According to r²SCAN, CaN<sub>4</sub>SrTi<sub>2</sub> [P4mm] has a highest electromechanical coupling k² in the thickness-shear mode of 7.2 %, a maximum e<sub>31</sub>,f of 1.33 C/m² and a largest energy harvesting figure of merit e<sub>31</sub>,f²/ε of 6.7 GPa.
At the r²SCAN level, BeKO<sub>4</sub>P [Pna2<sub>1</sub>] shows a highest electromechanical coupling k² in the thickness-shear mode of 2.6 %, a maximum e<sub>31</sub>,f of 0.33 C/m² and a largest energy harvesting figure of merit e<sub>31</sub>,f²/ε of 2.0 GPa.
At the r²SCAN+U and HSE06 level, FeGeO<sub>6</sub>Sb [P4<sub>2</sub>nm] shows a highest electromechanical coupling k² in the thickness-shear mode of 0.0 %, a maximum e<sub>31</sub>,f of 0.10 C/m² and a largest energy harvesting figure of merit e<sub>31</sub>,f²/ε of 0.08 GPa.
At the r²SCAN level, Ba3B6O11F2 [P21] shows a highest electromechanical coupling k² in the thickness-shear mode of 1.5 %, a maximum e<sub>31</sub>,f of 0.29 C/m² and a largest energy harvesting figure of merit e<sub>31</sub>,f²/ε of 1.1 GPa.
At the r²SCAN level, GeSi<sub>2</sub>Sn [I-42d] shows a highest electromechanical coupling k² in the thickness-shear mode of 0.0 %, a maximum e<sub>31</sub>,f of 0.04 C/m² and a largest energy harvesting figure of merit e<sub>31</sub>,f²/ε of 0.01 GPa.
According to r²SCAN, MoNb<sub>12</sub>O<sub>33</sub> [P1] has a highest electromechanical coupling k² in the thickness-shear mode of 0.0 %, a maximum e<sub>31</sub>,f of 0.17 C/m² and a largest energy harvesting figure of merit e<sub>31</sub>,f²/ε of 0.07 GPa.
According to r²SCAN+U and HSE06, GeInO<sub>6</sub>W [P4<sub>2</sub>nm] has a highest electromechanical coupling k² in the thickness-shear mode of 0.9 %, a maximum e<sub>31</sub>,f of 0.67 C/m² and a largest energy harvesting figure of merit e<sub>31</sub>,f²/ε of 2.3 GPa.
At the r²SCAN level, AgCu<sub>2</sub>Se<sub>4</sub>V [P-42m] shows a highest electromechanical coupling k² in the thickness-shear mode of 1.3 %, a maximum e<sub>31</sub>,f of 0.16 C/m² and a largest energy harvesting figure of merit e<sub>31</sub>,f²/ε of 0.39 GPa.
According to r²SCAN+rVV10 and HSE06, Mg4MnSe5 [Cm] has a highest electromechanical coupling k² in the thickness-shear mode of 3.4 %, a maximum e<sub>31</sub>,f of 0.24 C/m² and a largest energy harvesting figure of merit e<sub>31</sub>,f²/ε of 0.94 GPa.
According to r²SCAN, GaInN<sub>2</sub> [I-42d] has a highest electromechanical coupling k² in the thickness-shear mode of 2.4 %, a maximum e<sub>31</sub>,f of 0.59 C/m² and a largest energy harvesting figure of merit e<sub>31</sub>,f²/ε of 3.2 GPa.
At the r²SCAN level, Rb2SnO2 [P212121] shows a highest electromechanical coupling k² in the thickness-shear mode of 0.7 %, a maximum e<sub>31</sub>,f of 0.10 C/m² and a largest energy harvesting figure of merit e<sub>31</sub>,f²/ε of 0.12 GPa.
At the r²SCAN+rVV10 and r²SCAN level, GeIn<sub>2</sub>Li<sub>2</sub>Se<sub>6</sub> [Cc] shows a highest electromechanical coupling k² in the thickness-shear mode of 3.0 %, a maximum e<sub>31</sub>,f of 0.26 C/m² and a largest energy harvesting figure of merit e<sub>31</sub>,f²/ε of 0.77 GPa.
At the r²SCAN level, In<sub>2</sub>O<sub>6</sub>TiZn [R3] shows a highest electromechanical coupling k² in the thickness-shear mode of 21.6 %, a maximum e<sub>31</sub>,f of 1.92 C/m² and a largest energy harvesting figure of merit e<sub>31</sub>,f²/ε of 20.1 GPa.
At the r²SCAN+U and HSE06 level, Gd<sub>5</sub>O<sub>12</sub>V<sub>2</sub> [C2] shows a highest electromechanical coupling k² in the thickness-shear mode of 1.2 %, a maximum e<sub>31</sub>,f of 0.48 C/m² and a largest energy harvesting figure of merit e<sub>31</sub>,f²/ε of 1.5 GPa.
According to r²SCAN, BeCN2 [I-42d] has a highest electromechanical coupling k² in the thickness-shear mode of 1.4 %, a maximum e<sub>31</sub>,f of 0.27 C/m² and a largest energy harvesting figure of merit e<sub>31</sub>,f²/ε of 1.4 GPa.
According to r²SCAN, LiO<sub>4</sub>PRb<sub>2</sub> [Cmc2<sub>1</sub>] has a highest electromechanical coupling k² in the thickness-shear mode of 0.1 %, a maximum e<sub>31</sub>,f of 0.05 C/m² and a largest energy harvesting figure of merit e<sub>31</sub>,f²/ε of 0.04 GPa.
According to r²SCAN+rVV10 and r²SCAN, Mg<sub>5</sub>STe<sub>4</sub> [I-4m2] has a highest electromechanical coupling k² in the thickness-shear mode of 3.0 %, a maximum e<sub>31</sub>,f of 0.22 C/m² and a largest energy harvesting figure of merit e<sub>31</sub>,f²/ε of 0.7 GPa.
According to r²SCAN+U and HSE06, O<sub>4</sub>SbV [I4<sub>1</sub>md] has a highest electromechanical coupling k² in the thickness-shear mode of 0.2 %, a maximum e<sub>31</sub>,f of 0.24 C/m² and a largest energy harvesting figure of merit e<sub>31</sub>,f²/ε of 0.5 GPa.
At the r²SCAN level, La<sub>2</sub>MgO<sub>12</sub>Sr<sub>2</sub>Ti<sub>3</sub> [P1] shows a highest electromechanical coupling k² in the thickness-shear mode of 9.7 %, a maximum e<sub>31</sub>,f of 2.50 C/m² and a largest energy harvesting figure of merit e<sub>31</sub>,f²/ε of 6.5 GPa.
According to r²SCAN+rVV10 and r²SCAN, Al<sub>2</sub>BiP [I-42d] has a highest electromechanical coupling k² in the thickness-shear mode of 0.3 %, a maximum e<sub>31</sub>,f of 0.13 C/m² and a largest energy harvesting figure of merit e<sub>31</sub>,f²/ε of 0.14 GPa.
At the r²SCAN level, Zr2ON2 [P1] shows a highest electromechanical coupling k² in the thickness-shear mode of 0.1 %, a maximum e<sub>31</sub>,f of 0.19 C/m² and a largest energy harvesting figure of merit e<sub>31</sub>,f²/ε of 0.14 GPa.
According to r²SCAN, Al2CO [Pna21] has a highest electromechanical coupling k² in the thickness-shear mode of 5.5 %, a maximum e<sub>31</sub>,f of 0.86 C/m² and a largest energy harvesting figure of merit e<sub>31</sub>,f²/ε of 6.7 GPa.
At the r²SCAN level, Ge<sub>3</sub>Si<sub>13</sub> [P1] shows a highest electromechanical coupling k² in the thickness-shear mode of 0.0 %, a maximum e<sub>31</sub>,f of 0.00 C/m² and a largest energy harvesting figure of merit e<sub>31</sub>,f²/ε of 0 GPa.
According to r²SCAN+rVV10 and r²SCAN, Ba<sub>2</sub>InS<sub>5</sub>Y [Cmc2<sub>1</sub>] has a highest electromechanical coupling k² in the thickness-shear mode of 1.2 %, a maximum e<sub>31</sub>,f of 0.24 C/m² and a largest energy harvesting figure of merit e<sub>31</sub>,f²/ε of 0.57 GPa.